First-principles data

According to r²SCAN on r²SCAN+rVV10 geometries, a surface Ti atom (bonded to 5 O, and to Cl of the adsorbate; 0.8 Å below the adsorbate-free surface's top heavy atom; one of 3 alike) beside intact adsorbed TiCl4 on pristine anatase TiO2(101) (0.86 nm⁻² coverage) (remark: less sure, as electrons probably drifted into a level that the hole pulls down) has a Bader charge of Ti with the core hole (hole charge included) of 2.05 e.

According to r²SCAN, an H atom (neighbours Ga at 1.58 Å (which has 5 O), Ga at 2.08 Å (3 O); nearest O at 2.45 and 2.56 Å) at an O vacancy holding one H (charge -1; as H on metal; the missing O was bonded to 4 Ga; nearest metals Ga at 1.4 Å, Ga at 1.8 Å, Ga at 2.3 Å, Ga at 2.5 Å and Ga at 3.3 Å) in amorphous In-Ga mixed oxide with a molar In-to-Ga ratio of 1:5 (remark: such values missed their lab check, which had only other elements; a learned potential made the glass; it may ionize in a larger cell; metals trap two of the electrons, and in HSE06 such forms are almost never as stable as charge +1) has a C_Q (e²qQ/h) of ²H of 0.074 MHz and an electric-field-gradient (EFG) asymmetry η of 0.14.

According to ωB97M-V/SMD//B3LYP-D4, HF + GeF2(OH)(OSiH3) → SiH3(OH) + GeF3(OH) (in water) (undissociated species, c = 1 mol/L, pure H2O as implicit solvent only) (remark: checked against only a few measurements; the continuum hydrates HF too weakly) has a free energy of reaction ΔGr (T = 25 °C) of -11.1 kJ/mol and a reaction electronic energy of -5.5 kJ/mol.

According to harmonic transition-state theory on RPBE//rev-vdW-DF2, the surface reaction SiBrN(CH3)2* → N(CH3)2* + SiBr* on the Si termination of HfSi(210) indexed with b < c < a has a log10 of the forward rate coefficient in s⁻¹ at 200 °C of 5.8, a log10 of the forward rate coefficient in s⁻¹ at 300 °C of 7.2, a log10 of the forward rate coefficient in s⁻¹ at 400 °C of 8.1 and a log10 of the reverse reaction rate per site in s⁻¹ at unit coverages and 300 °C of 7.5.

At the r²SCAN+rVV10//rev-vdW-DF2 level, AlCl3* → AlCl2* + Cl* on Al/Rh-terminated RhAl(110) with 5.9 Cl/nm² preadsorbed (supercell area of 1.01 nm²) (remark: the same calculation in rev-vdW-DF2 missed its lab check on clean surfaces' barriers; an adsorbed state may be short-lived; the saddle has no imaginary mode on a rigid slab; the layer rearranges into a higher form than its reference, and a lower one may exist) shows a forward activation barrier from the adsorbed reactant of 0.56 eV.

At the LDA on r²SCAN+rVV10 geometries level, (0001)-oriented wurtzite AlN between shorted (110)-oriented tungsten electrodes (8 cation planes thick, bcc W strained to fit the film, abrupt single-domain model, polarized from bottom to top, with one N vacancy in the layer of cation plane 7 from the bottom, one per 42 Å², neutral cell) (remark: not checked against measurements) shows an uncorrected vacancy formation energy referenced to N2 at 0 K of 5.09 eV.

According to PBE0-D3(BJ)//ωB97X-D3(BJ), the gas-phase dissociative ionization e⁻ + GaMe2(hmds) → GaMe(hmds)⁺ + CH3 + 2 e⁻ (hmds: bis(trimethylsilyl)amido) (remark: not checked against measurements) has a thermochemical onset at 0 K of 8.56 eV.

At the ωB97M(2) with measured sublimation enthalpies level, the reaction 3 WOF4(g) + 3/2 (CH3)2NNH2(g) → W(s) + 2 WF6(g) + 3 CO(g) + 6 H2(g) + 3/2 N2(g) (remark: the same calculation in ωB97M-V missed its lab check) shows a reaction enthalpy at 298 K of 4.18 eV.